Computed values

r²SCAN+rVV10 predicts that the band of the O-H stretch of OH bonded to Hf and Zn (one mode per cell) at the reacting site after the step O-H* + ZnEt2 → O-ZnEt* + C2H6 on hydroxylated monoclinic HfO2(-111), with 2.3 terminal OH and 2.3 bridging OH per nm² (1.3 nm² cell) (remark: the product may have lower forms) has an average length of the stretching bonds of 0.964 angstrom and a Cartesian interatomic force constant along the bond of 48.4 eV/Å².

DFT (r2SCAN) predicts that substitutional Te on the As site at the Ga-core 90° Shockley partial in gallium arsenide (space group F-43m) (Burgers vector 1/6⟨112⟩, line along ⟨110⟩, glide plane (111), core structure: glide set, with the double-period reconstruction, one defect per 16.0 Å of line) (remark: this method missed its lab check in Si; includes the potential of a charged line, which depends on the cell) has an Eb to the dislocation (q = +1, Eb > 0 attractive) of 0.56 eV.

r²SCAN+rVV10 predicts that the reaction O-H* + SiMe3(NMe2) → O-SiMe3* + HNMe2 (first ligand exchange) on α-quartz SiO2(10-10) with 7.6 vicinal silanols per nm² (1.31 nm² cell) (remark: the saddle covers only a later part of the step) has a zero-point contribution to the forward activation energy, from the start of the path of 0.06 eV and a difference in zero-point energy between the transition state and the separated reactants of 0.03 eV.

HSE06 on r²SCAN geometries predicts that an O atom (bonded to 4 Zn at 1.91 to 2.34 Å) in amorphous indium zinc oxide with an atomic In:Zn ratio of 1:5 (defect-free, quenched sample 2) (remark: such values missed their lab check; a learned potential made the glass) has a ¹⁷O quadrupole coupling C_Q (eQV_zz/h) of 2.95 MHz.

RPBE gives isolated Co(ads) on biaxially strained Cu(100) (ε = −1.5%, compressive) (remark: not checked against measurements) an activation energy for adatom hopping along the easiest direction of 0.537 eV and an exchange diffusion barrier with a surface atom of 0.846 eV.

optB88-vdW//rev-vdW-DF2 predicts that the reaction SiH3CH3* → SiH2CH3* + H* on Si-terminated ZrSi2(021) (axes c < a < b) (remark: not checked against measurements) has a ΔE of reaction with adsorbates at infinite separation of -1.25 eV.

PBEsol on r²SCAN+rVV10 geometries gives a free-standing (100) slab of nonpolar orthorhombic (Pbcn) ZrO2 with 5 cation layers (indexed on a 5.0 × 5.6 × 5.2 Å cell, bare) (remark: not checked against measurements) a total energy of the corresponding bulk phase relative to the bulk m-phase (P21/c) of 159.5 meV per cation.

r²SCAN ΔSCF on r²SCAN+rVV10 geometries predicts that an Al atom (in CH3Al; bonded to C, and to 4 Mo of the surface) of the adsorbed product of the step AlMe2* → AlMe* + Me* (earlier: AlMe3 monomer dissociates at its bond to Me) on Mo(110) (clean surface) (coverage 0.89 per nm²) (remark: its lab check passed, but had no case like this; its calibration, in a metal, may not carry over; the product may have lower forms) has an Al 2p3/2 binding energy (referenced to the Fermi level, calibrated to one measured line) of 71.91 eV.

ωB97M-V//ωB97X-D3(BJ) gives the gas-phase dissociation Ni(CO)3(thf)⁺ → Ni(CO)2(thf)⁺ + CO (thf: tetrahydrofuran) (remark: not checked against measurements; far from the other functionals; the double hybrid and the other functionals disagree) a reaction energy for dissociation at 0 K of 0.60 eV.

DFT-PBEsol gives Gd-doped wurtzite GaN with Gd on 8.33% of cation sites (stress-free, one quasi-random Ga44Gd4N48 cell) (remark: not checked against measurements) a thickness-mode electromechanical coupling coefficient kt² of 3.0 %.

r²SCAN-D4//ωB97X-D3(BJ) gives the gas-phase dissociative ionization e⁻ + Sn(nBu)Cl2 → Sn(nBu)Cl⁺ + Cl + 2 e⁻ (remark: not checked against measurements) a thermochemical threshold at 0 K of 10.45 eV.

r²SCAN+rVV10//rev-vdW-DF2 predicts that the formation of 2 NH2* from N2H4* on Rh(111) at a precoverage of 2.0 CH2CHCH2 nm⁻² (1.01 nm² cell) (remark: the same calculation in rev-vdW-DF2 missed its lab check on clean surfaces' barriers; the slab's lower magnetic state isn't used) has a barrier height from the adsorbed reactant to the transition state of 0.39 eV, a reverse activation barrier from the separately adsorbed products of 2.05 eV and a ΔEa,app (covered − clean), with gas-phase reference states of 0.31 eV.

detailed balance with unit sticking on optB88-vdW//rev-vdW-DF2 gives the HCN adsorbate on Co(0001) (remark: the same calculation in rev-vdW-DF2 missed its lab check on binding energies) a log10 k_des (s⁻¹) at 200 °C of -1.4, a log10 k_des (s⁻¹) at 300 °C of 1.7 and a log10 k_des (s⁻¹) at 400 °C of 3.9.

DFT-PBEsol gives Al4C6Zr3 (space group R-3m) (r2SCAN structure) an average carrier speed at the Fermi level of 5.04 ×10⁵ m/s.

PBE0-D3(BJ)/SMD//B3LYP-D4 gives hydrolysis of the Si–N bond in the silicon nitride cluster model Si(OH)3-NH2 by water in aqueous solution (no further explicit waters, etchant at 1 mol/L, associative path) (remark: this method missed its lab check; ωB97M-V's Si-N barriers are far below those from measured etch rates) an overall free-energy barrier ΔG‡ (25 °C, largest climb from the reactants or any earlier minimum) of 84.7 kJ/mol and a log10 of the reaction rate per bond in 1/s from the Eyring equation for pure water at 25 °C of -2.0.

r²SCAN ΔSCF gives substitutional Zr on the Mg site (ZrMg) in magnesium oxide (space group Fm-3m) (charge +2, atom: Mg with 6 O at 2.04 to 2.17 Å, 3.1 Å from the defect) (remark: such values missed their lab check, which had only other elements; the frozen core may make Mg's shifts 10 to 20% too large) a Mg 2p core-level shift relative to the perfect crystal of 0.90 eV, a Mg 2p BE shift due to initial-state effects, relative to the perfect lattice of 0.93 eV and a final-state term of the Mg 2p CLS (referenced to the defect-free bulk) of -0.03 eV.

DFT (r2SCAN) predicts that Hf-doped layered hexagonal Al0.75Sc0.25N with charge-compensating cation vacancies (Hf on 18.8%, vacancies on 6.25% of cation sites), layers held flat (stress-free, one quasi-random Al24Sc12Hf9N48 cell) (remark: not checked against measurements) has an energy relative to the wurtzite phase of 25.4 meV per formula unit.

DFT (r2SCAN) gives an O atom (bonded to 1 In and 2 Ga; 2.78 Å from the defect) at an O vacancy (charge +2; the missing O was bonded to 1 In, 1 Ga and 1 Zn; nearest metals Ga at 1.7 Å, Zn at 2.4 Å, In at 2.9 Å, Zn at 3.1 Å and In at 3.6 Å) in amorphous InGaZnO4 (cooled at 270 K/ps) (remark: such values missed their lab check; a learned potential made the glass; the structure isn't a minimum in HSE06) a ¹⁷O quadrupole coupling C_Q (eQV_zz/h) of 4.70 MHz and a ηQ of 0.34.

r²SCAN+rVV10 predicts that H adatom on free-standing monolayer GaS has a favoured charge state q for EF in the middle of the gap of 1 e.

rev-vdW-DF2 gives the CH3CH(CH)NCHCNC(CH2)CH2 adsorbate on Ni(111) a shortest C–Ni bond length between adsorbate and surface of 1.89 angstrom, a shortest N–Ni bond length between adsorbate and surface of 1.90 angstrom, a longest carbon-carbon bond length in the adsorbate of 1.53 angstrom and a longest carbon-nitrogen bond length in the adsorbate of 1.48 angstrom.

ωB97M-V//r²SCAN+rVV10 predicts that Br2 on the Si(100)-(2×1):H surface, one H on every dimer atom (coverage 0.85 per nm², reacted: split into 2 × Br (on Si), 1 Br-Br bond opened) (remark: not checked against measurements; other products may be lower) has an energy change on reactive adsorption of the gas-phase molecule (negative if exothermic) of -2.96 eV.

r²SCAN+rVV10 predicts that AlCl3 adsorbate on hexagonal La2O3(0001) bearing 10.0 OH per nm² from hydroxylation (coverage 0.83 per nm², intact) (remark: partly dissociated, with a bond stretched by over 18%; one of several forms of this termination; the surface is metastable, as it has a lower form; a bond of the surface opens) has a shortest bond from adsorbate Cl to surface La of 3.01 angstrom, a shortest bond from adsorbate Al to surface O of 1.83 angstrom, a shortest donor-H-to-acceptor distance in O-H···Cl hydrogen bonds from the surface of 2.43 angstrom and a largest Al-Cl bond length change, adsorbed minus free molecule of 0.386 angstrom.

DFT-PBEsol predicts that Cl substituting for Si at the metastable form of the coincidence interface of C54 TiSi2(001) with N-terminated wurtzite AlN(000-1) (one solute atom per 0.79 nm², matched at 4:9 surface cells, rotated by 0.1°, AlN strained by 2.5% and 1.9%, with a the shortest axis and c the longest) (remark: the same calculation in r2SCAN missed its lab check; an idealized interface, with no sites tried inside the AlN; the clean interface may be only metastable; the conductor would break within itself first; includes a transfer of charge that parted faces wouldn't have) has a Δ(2γ_int) per solute atom in the Rice-Wang model, solute on the AlN fracture surface (negative = embrittling) of 0.14 eV.

r²SCAN-D4//ωB97X-D3(BJ) predicts that dissociative electron attachment to gas-phase Ta(CF3)F4 forming CF3⁻ and TaF4 (remark: not checked against measurements) has a thermochemical threshold at 0 K of 1.16 eV.